{"compound": "Bi2S2Te", "space_group": "R3m", "method": "HSE06+D3(BJ)", "theoretical band gap [eV]": 0.95}
{"compound": "CdGa4Sb4Se", "space_group": "R3m", "system": "(0001)-plane biaxial strain: +1.6%", "method": "N12", "theoretical band gap [eV]": 0.00}
{"compound": "Ti4InN2S", "space_group": "P-6m2", "method": "r2SCAN+SOC", "theoretical band gap [eV]": 0.00}
{"compound": "LaLuAl2O6", "space_group": "P-3m1", "system": "at p = 10 GPa", "method": "DFT-HSE06", "theoretical band gap [eV]": 5.33}